Computed values

compound; space group; case; method; remark; surface energy γ [J m-2]
Ru15Ti16W(210); Fm-3m; -; r²SCAN; -; 3.1
FePd6(001); C2/m; -; r²SCAN; -; 1.8
NaPt8(112); C2/m; -; r²SCAN; -; 1.4
CuAl3PN5; P-421m; (110) surface; r²SCAN; -; 2.4
AlBaMg2Sb3(201); C2/m; -; r²SCAN+rVV10; -; 0.5
NaBi2FeO6; R3; (01-12) surface; r²SCAN+U+rVV10; may be polar; 0.9
Ni4ZnZr(331); F-43m; without spin polarization; r²SCAN; -; 2.3
Ca3Hf5C5O3; P4/mmm; (001) surface; r²SCAN; -; 0.6
As15Cd8Mo(01-1); P1; -; r²SCAN+rVV10; perhaps lowered by a distortion; 0.7
LaMgO6TeTl(001); P4/nmm; -; r²SCAN+rVV10; may be polar; 1.0
MnSn3O8; Pmmm; (100) surface; r²SCAN+rVV10; -; 1.5
As3Ba2La7Se6(001); I4/mmm; -; r²SCAN; -; 0.3
As2NiO6(0001); P-31m; -; r²SCAN; may be polar; 2.1
AuHfIn(331); F-43m; -; PBEsol; may be polar; 1.7
AuClO2Sr2(10-17); R-3m; -; r²SCAN; -; 0.6
CaMg5MnO8(110); Immm; -; r²SCAN; -; 1.0